Al + Nb system (two neutral atoms in free space), ΔE = E_pair − ΣE_atom, lowest electronic state identified
functional: scalar-relativistic Hartree-Fock
remark: not checked against measurements
interatomic potential energy U(r) at r = 0.5 Å: 1066.9 eV
interatomic potential energy U(r) at r = 0.6 Å: 595.4 eV
interatomic potential energy U(r) at r = 0.7 Å: 362.0 eV
interatomic potential energy U(r) at r = 0.8 Å: 237.1 eV
interatomic potential energy U(r) at r = 0.9 Å: 160.7 eV
interatomic potential energy U(r) at r = 1 Å: 108.9 eV